DFT results

formula  symmetry  case  functional  calculated band gap [eV]
Cl4 Cs2 F2 Se1  I4/mmm  -  DSH  4.88
MgCu2In2S5  Cm  +3% biaxial strain in the (010) plane  TASK  0.69
ScZrBi  P4/nmm  -  HSEsol  0.00
Sr3PtO4  I4/mmm  on the lattice of Ba3PtO4  HSE06  3.06